Calculated properties

HSE06+D3(BJ) gives V_O near the interface of amorphous SiO2 deposited on monolayer MoS2 (depth in a-SiO2 = 1.8 Å, relative to interface 1) (remark: one site in one model; includes a wider rearrangement of the stack; this method missed its lab check) an E(+2/0) − E_v, 1L-MoS2 of 0.52 eV. TASK predicts that V_O near the interface of amorphous Al2O3 deposited on monolayer MoS2 (depth in a-Al2O3 = 1.5 Å, relative to interface 1) (remark: one site in one model; one charge is only metastable; the same calculation in HSE06 missed its lab check) has an E(+1/0) − E_v, 1L-MoS2 of 2.06 eV. TASK predicts that an O vacancy near the interface of amorphous HfO2 on monolayer MoS2 (5.0 Å into the amorphous HfO2 from interface 2, at a site bonded to 3 Hf) (remark: one site in one model; one charge is only metastable; the defect moves or rebonds away from this site; not converged with the cell's size; a lower structure may be missing; the same calculation in HSE06 missed its lab check) has an E(+2/+1) − E_v, 1L-MoS2 of 5.81 eV and an E(+2/0) − E_v, 1L-MoS2 of 4.27 eV.